DFT results

## Ba2HfNbTe6 (P4/mmm)
r2SCAN results
formation energy: -1.06 eV per atom

## Sr2YGaO5 (C2/m), no spin
r2SCAN+U results
formation energy: -3.08 eV per atom